compound, space group, theory, remark, result
Ta₄GaAlC₂, "P-6m2, hexagonal", r²SCAN, -, E_f -0.58 eV atom⁻¹
monoclinic Ga₂O₃(100) covered by MgF₂(100), -, r²SCAN+rVV10 with HSE06 band edges, -, valence band offset of MgF₂ with respect to Ga₂O₃ -2.49 eV; conduction band offset of MgF₂ with respect to Ga₂O₃ 2.98 eV
BeSe(110) covered by CdP₂(100), -, r²SCAN+rVV10 with HSE06 band edges, -, valence band offset of CdP₂ with respect to BeSe 0.563 eV; conduction band offset of CdP₂ with respect to BeSe -0.656 eV
"Al(100)/Mo₃Al₂C(100), coincidence cell 4", -, r²SCAN+rVV10, -, work of separation 3.64 J/m²; shortest distance across the interface 1.95 Å; contact potential 0.0584 eV
PtTe₂(0001)/AlGaN₂(010) [wurtzite (10-10)], -, r²SCAN+rVV10, this method failed a lab check: work of separation, work of separation 0.574 J/m²
interface between Sb(0001) and tetragonal zirconia-type ZrO₂(101), -, r²SCAN+rVV10, -, interlayer distance at the interface 2.83 Å
Pnma Pd3B(001) on I222 Ag2BaSnSe4(100), -, r²SCAN+rVV10, this method failed a lab check: work of separation, work of separation 1.37 J/m²
interface between W(110) and ThO₂(111), -, r²SCAN+rVV10, -, interlayer distance at the interface 1.43 Å
Re(0001)/Ba₃P₂O₈(0001), -, r²SCAN+rVV10, this method failed a lab check: work of separation, work of separation 0.713 J/m²
LiGa(111)/Au(111), -, r²SCAN+rVV10, -, work of separation 1.69 J/m²; shortest distance across the interface 2.39 Å; contact potential -1.99 eV
Mg₂ZnO₃, "P-3m1, trigonal", HSE06, -, theoretical band gap 4.99 eV
TaGe₂(10-10)/CdSnAs₂(110), -, r²SCAN+rVV10, this method failed a lab check: work of separation, work of separation 1.65 J/m²